Al$_{3}$VO$_{6}$(01-12) surface (R3) by r2SCAN+U => surface energy γ 1.68 J m⁻²
Ti$_{5}$O(311) surface (C2/c) by r²SCAN => surface energy γ 2.13 J m⁻²
Ti$_{3}$TaOs$_{5}$Ge(102) surface (P2$_{1}$/m) by r²SCAN => surface energy γ 2.75 J m⁻²
CaScHf2ON3 (P4/nmm), (001) surface by r²SCAN => surface energy γ 0.33 J m⁻²
Ca$_{2}$NiSi$_{3}$(001) surface (Fddd), spin polarization neglected by r²SCAN => surface energy γ 1.26 J m⁻²
Ca5Ag2Sn4 (Pbam), (401) surface by r²SCAN => surface energy γ 0.64 J m⁻²
Rb$_{2}$SnSi$_{3}$O$_{9}$(10-10) surface (P6$_{3}$/m) by r²SCAN => surface energy γ 0.91 J m⁻²
ScCuSb(01-12) surface (R3m) by r²SCAN => surface energy γ 1.25 J m⁻²
LaRu$_{2}$Ge$_{2}$(001) surface (I4/mmm) by PBEsol => surface energy γ 1.25 J m⁻²
CaLaAlTiO6 (Pc), (11-3) surface by r²SCAN => surface energy γ 1.42 J m⁻²
MgVRuIr(331) surface (F-43m) by r²SCAN => surface energy γ 2.66 J m⁻²
InGaSb2 (Pmc21), (120) surface by r2SCAN+rVV10 => surface energy γ 0.54 J m⁻²
ZnIn8Al6SiP16 (P-4), (102) surface by r2SCAN+rVV10 => surface energy γ 1.18 J m⁻²
HfNi$_{2}$Si$_{2}$(116) surface (I4/mmm), spin polarization neglected by r²SCAN => surface energy γ 2.02 J m⁻²
Zr$_{8}$ZnAl$_{5}$(201) surface (Cmmm) by r²SCAN => surface energy γ 1.98 J m⁻²
Mg$_{2}$Zn$_{22}$S$_{23}$(101) surface (Pm) by r²SCAN => surface energy γ 0.65 J m⁻²